{"compound": "Mo₅Ge₃C", "space_group": "#193", "method": "HISS", "electronic DOS in a window of about ±0.4 eV centered on the Fermi energy [states/eV per atom]": 0.456}
{"compound": "HfNb2Si2C5", "space_group": "Cm", "method": "HISS", "remark": "doubtful: the cell isn't fully relaxed", "electronic DOS in a window of about ±0.4 eV centered on the Fermi energy [states/eV per atom]": 0.224}
{"compound": "MgRu4FeGa2", "space_group": "P4/mmm", "system": "Ge substituting for Ga (14-fold site), 1 in 8", "method": "N12", "remark": "not the ground state", "electronic DOS in a window of about ±0.4 eV centered on the Fermi energy [states/eV per atom]": 0.874, "DOS spin polarization near E_F [%]": 4.18, "total spin magnetic moment of the cell [μ_B]": 9.229, "maximum local spin moment [μ_B]": 2.153}
{"compound": "Y₃Pd₂Al₇", "space_group": "#166", "method": "r2SCAN+SOC", "electronic DOS in a window of about ±0.4 eV centered on the Fermi energy [states/eV per atom]": 0.456}